First-principles data

1. Fe2Mn (space group C2/m), +1.5% uniaxial strain along [010]: HSE03 calculated VBM–CBM gap 0.0 eV
2. AuCuAg₁₂ (space group Cmmm), ε_[100] = +1%, uniaxial: EAM (force field) V/N 17 Å³/atom
3. AuV (space group P4/mmm): GGA-PBEsol DOS within ~0.4 eV of EF 1.132 states/eV per atom, max. atomic spin moment ms 0.808 μ_B
4. Ti₂Sc₂O₇ (space group Fd-3m): rigid-ion Morse (force field) V/N 11 Å³/atom
5. Mg2SnGe2O8 (space group C2/m): GW (G₀W₀@r²SCAN) calculated VBM–CBM gap 5.4 eV
6. GeSe2 (space group Pa-3): MS2 DOS within ~0.4 eV of EF 0.301 states/eV per atom
7. ZnCe₃N (space group P4/mmm): SevenNet-0 (machine-learned potential) (remark: doubtful: it relaxed to a cell whose proportions differ from the given one's by over 8%) bulk modulus 67 GPa
8. Ti2ZrSe5Te (space group P3m1): DFT-LDA (remark: doubtful: it includes the strain energy of another functional's geometry) ΔHf -1.2 eV atom⁻¹
9. TaYNiSrO₆ (space group F-43m): HSE mh* (harmonic average over directions) 0.668 m_0, max. atomic spin moment ms 1.711 μ_B
10. ZrBi₂Ag₂O₄Se₂ (space group I4/mmm): HLE17 mh* (harmonic average over directions) 0.754 m_0
11. Pb₂Si₆C₇Ge (space group R3m): r²SCAN ΔHf 0.5 eV atom⁻¹
12. CdPb2SnS4 (space group C2/m): HSE calculated Eg (direct) 0.993 eV
13. RuNi5 (space group Amm2), +1.2% biaxial strain in the (010) plane: HSE calculated VBM–CBM gap 0.0 eV
14. Ca2SnI6 (space group R-3m): HSE calculated Eg (direct) 2.842 eV
15. rock-salt InN: GGA-PBEsol (remark: doubtful) VRH shear modulus G 104.8 GPa, VRH Poisson's ratio 0.255, longitudinal sound velocity vl (polycrystalline) 6.120 km/s, vt (polycrystal) 3.509 km/s, θD from elastic constants 499.1 K [lab value: InN (P63mc): Debye temperature 674 K (300 K)]
16. LiO₂ (space group Fm-3m): HSE ΔHf 0.7 eV atom⁻¹